{"formula": "Ba2 Eu2 O1 Sb2", "sg": "No. 139", "xc": "r2SCAN+rVV10", "site-resolved magnetic moment (Eu) [Bohr magnetons]": 6.67, "site-resolved magnetic moment (Sb) [Bohr magnetons]": -0.06, "site-resolved magnetic moment (O) [Bohr magnetons]": -0.08}
{"formula": "Cr2 Mn1 Na3 Se6", "sg": "No. 12", "xc": "r2SCAN meta-GGA", "site-resolved magnetic moment (Mn) [Bohr magnetons]": 3.97, "site-resolved magnetic moment (Cr) [Bohr magnetons]": 2.97}
{"formula": "Co3 Cr1", "sg": "No. 139", "xc": "r2SCAN meta-GGA", "site-resolved magnetic moment (Cr) [Bohr magnetons]": -2.80}
{"formula": "UMn2", "sg": "Fd-3m", "xc": "r2SCAN meta-GGA", "site-resolved magnetic moment (U) [Bohr magnetons]": -2.50, "site-resolved magnetic moment (Mn) [Bohr magnetons]": 3.01}
{"formula": "Li1 Np1 Pb2 Te4", "sg": "No. 10", "xc": "r2SCAN+rVV10", "site-resolved magnetic moment (Np) [Bohr magnetons]": 3.83}
{"formula": "C₁₆H₂₈Cl₆MnN₄", "sg": "No. 2", "xc": "r2SCAN+rVV10", "site-resolved magnetic moment (Mn) [Bohr magnetons]": 4.43}
{"formula": "Mg6 Y2 Zr1", "sg": "No. 191", "xc": "r2SCAN meta-GGA", "site-resolved magnetic moment (Y) [Bohr magnetons]": -0.04, "site-resolved magnetic moment (Zr) [Bohr magnetons]": 0.35}
{"formula": "Zr2VFe3", "sg": "P63/mmc", "xc": "r2SCAN meta-GGA", "site-resolved magnetic moment (Zr) [Bohr magnetons]": -0.44, "site-resolved magnetic moment (V) [Bohr magnetons]": -1.38, "site-resolved magnetic moment (Fe) [Bohr magnetons]": 2.44}
{"formula": "Cl7 Na3 U1", "sg": "No. 1", "xc": "r2SCAN+U", "site-resolved magnetic moment (U) [Bohr magnetons]": 1.88}
{"formula": "TiNi7", "sg": "P-6m2", "xc": "r2SCAN meta-GGA", "site-resolved magnetic moment (Ti) [Bohr magnetons]": -0.20}
{"formula": "Li2 Np1 Sc1 Se4", "sg": "No. 10", "xc": "r2SCAN meta-GGA", "site-resolved magnetic moment (Sc) [Bohr magnetons]": 0.04, "site-resolved magnetic moment (Np) [Bohr magnetons]": 3.68}
{"formula": "Bi1 Sn3 Ti12", "sg": "No. 47", "xc": "r2SCAN meta-GGA", "site-resolved magnetic moment (Bi) [Bohr magnetons]": -0.04}
{"formula": "Co1 La3 O7", "sg": "No. 63", "xc": "r2SCAN+U", "site-resolved magnetic moment (Co) [Bohr magnetons]": 1.83}
{"formula": "B2 Ce1 O6 Rb3", "sg": "No. 164", "xc": "r2SCAN+U", "site-resolved magnetic moment (Ce) [Bohr magnetons]": 0.95}
{"formula": "Co3Ni2Rh2", "sg": "C2/m", "xc": "r2SCAN meta-GGA", "site-resolved magnetic moment (Ni) [Bohr magnetons]": 0.87, "site-resolved magnetic moment (Rh) [Bohr magnetons]": 0.91}
{"formula": "Ag1 As4 Bi6 O20", "sg": "No. 2", "xc": "r2SCAN meta-GGA", "site-resolved magnetic moment (Ag) [Bohr magnetons]": 0.46}